DFT results

r2SCAN shifted to the HSE06 gap predicts that CrGaMgS4 (Imma, orthorhombic) has an index of refraction along a at a wavelength of 589 nm of 2.73, a refractive index n along [010] at λ = 589 nm of 2.80 and a refractive index along the c axis at 589 nm of 2.76.